DFT results

HSEsol gives monoclinic Al2In2PSbAs2 [C2] a calculated band-gap energy of 1.19 eV.